First-principles data

We ran LDA on Mg3Sc (Imm2) (remark: doubtful: it includes the strain energy of another functional's geometry) and found that its alloy formation energy referenced to the P63/mmc phases of scandium and magnesium is 21.82 meV per atom.